We ran MS-PBEl on MgMo2O4 (Fd-3m, no. 227) and found that its DOS within ~0.4 eV of EF is 0.481 states/eV per atom. When ordered Ba0.5Ca0.5NbB4 (Immm, no. 71) is calculated with TM, the DOS within ~0.4 eV of EF is 0.271 states/eV per atom. When FeIr5 (Cmmm, no. 65) is calculated with r²SCAN+SOC, the DOS within ~0.4 eV of EF is 0.918 states/eV per atom, the highest spin moment of any atom is 3.187 μB and the max. abs. orbital moment on a single atom is 0.083 μB. When Fe4BiAs (Imma, no. 74) is calculated with PBEsol, the DOS within ~0.4 eV of EF is 0.825 states/eV per atom, the spin polarization near EF is -24.66 %, the arithmetic mean of the Voigt and Reuss shear moduli is 33.01 GPa, the Hill-averaged Young's modulus is 87.28 GPa, the highest spin moment of any atom is 2.618 μB and the νH is 0.322. When In4Ga2P3Bi3 (Pmm2, no. 25) is calculated with r²SCAN, the DOS within ~0.4 eV of EF is 0.091 states/eV per atom. We ran LDA on Sc2C (Fd-3m) and found that its DOS within ~0.4 eV of EF is 0.825 states/eV per atom. We ran WC on CrAu5 (Pmmm, no. 47) and found that its DOS within ~0.4 eV of EF is 0.365 states/eV per atom and its highest spin moment of any atom is 3.905 μB. When ordered BaSr0.5Ca3.5Cd (I4mm, no. 107) is calculated with PBEsol, the DOS within ~0.4 eV of EF is 1.167 states/eV per atom, the arithmetic mean of the Voigt and Reuss shear moduli is 9.76 GPa, the Hill-averaged Young's modulus is 24.78 GPa, the elastic stiffness c11 is 29.22 GPa, the elastic stiffness c12 is 11.47 GPa and the elastic stiffness c13 is 14.54 GPa. We ran LDA on GaAl6Sb3As4 (C2/m, no. 12) and found that its DOS within ~0.4 eV of EF is 0.364 states/eV per atom. When Na2Li (Cmcm) is calculated with LDA, the DOS within ~0.4 eV of EF is 0.451 states/eV per atom and the ΔE_mix vs. P63/mmc Na and P63/mmc Li is 38.63 meV per atom. When NbV5In2 (I4/mmm, no. 139) is calculated with r²SCAN, the DOS within ~0.4 eV of EF is 0.752 states/eV per atom, the maximum phonon frequency at Γ (simulation cell) is 293.4 cm^-1 and the mixing energy relative to Nb3In and V3In in the P4/mmm structure is 31.22 meV per atom. We ran PBEsol on ordered Hf0.5Zr0.5Ni2B2 (Cmmm, no. 65) and found that its DOS within ~0.4 eV of EF is 0.550 states/eV per atom, its arithmetic mean of the Voigt and Reuss shear moduli is 158.5 GPa, its Hill-averaged Young's modulus is 393.7 GPa, its maximum phonon frequency at Γ (simulation cell) is 704.9 cm^-1, its mixing energy relative to HfNi2B2 and ZrNi2B2 in the I4/mmm structure is 0.309 meV per atom and its νH is 0.242. When ordered In0.75Ga0.25Sb0.5As1.5 (P3m1, no. 156) is calculated with r²SCAN+D4, the DOS within ~0.4 eV of EF is 0.152 states/eV per atom. We ran HISS on NbTi5C6 (P-3m1, no. 164) (-1.5% strain applied along the [0001] axis) and found that its DOS within ~0.4 eV of EF is 0.140 states/eV per atom, its strain energy is 3.929 meV per atom and its uniaxial stress σ (positive in tension) is -8.450 GPa. We ran r²SCAN on AuNi2Si (I4/mcm, no. 140) and found that its DOS within ~0.4 eV of EF is 0.498 states/eV per atom. When Ba4CuAu (P2/m, no. 10) is calculated with HSE06, the DOS within ~0.4 eV of EF is 0.848 states/eV per atom and the maximum phonon frequency at Γ (simulation cell) is 92.66 cm^-1.